First-principles data

[r2SCAN+U] Sr2MnPoO6 in Fm-3m: magnetisation μ0M = 0.00 T